First-principles data

At the r2SCAN+rVV10 level, a (11-20) slab of Ta-Ru-Al compound Ta3Ru4Al (space group R-3m, no. 166) (thickness t = 10.9 Å) (remark: doubtful: it includes the strain energy of another functional's geometry) shows a surface energy per unit area of 2.6 J/m2.

According to PET-OMat-S (machine-learned potential), a (001) slab of cesium mercury gallium telluride (CsHg2GaTe4) (space group I222, no. 23) (thickness t = 4.7 Å) has a surface energy per unit area of 0.1 J/m2.

According to r²SCAN, the (10-10) surface of Fe3Co2Pt (space group P-3m1) (3.5 Å film) has a surface energy per unit area of 2.3 J/m2.

According to r²SCAN, a (10-10) slab of Ru-Cu-Zn compound RuCuZn2 (space group R-3m, no. 166) (thickness t = 7.7 Å) has a surface energy per unit area of 1.6 J/m2.

According to LDA, the (110) surface of Zr2VN2 (space group C2/m) (4.1 Å film) (remark: doubtful: it includes the strain energy of another functional's geometry) has a surface energy per unit area of 3.0 J/m2.

According to HSE06, the (100) surface of NiAsS (space group Pca21) (5.6 Å film) (remark: doubtful: it includes the strain energy of another functional's geometry) has a surface energy per unit area of 0.4 J/m2.

At the r²SCAN level, the (010) surface of MgTe2 (space group Pnnm) (7.0 Å film) shows a surface energy per unit area of 0.3 J/m2.

According to PBEsol, the (100) surface of In3PAs2 (space group Imm2) (6.4 Å film) has a surface energy per unit area of 0.6 J/m2.